Simulation summary

Crystal, Symmetry, System, Method, Result
silver chromium disulfide (AgCrS₂), "C2/m, No. 12", -, DFT (PBE), net magnetic moment μ 0.00 μB per atom
SnGeSi4O12, C2, "-2.4% biaxial strain in the (001) plane, other dimensions held", DFT (PBEsol), electron effective mass 0.71 m_e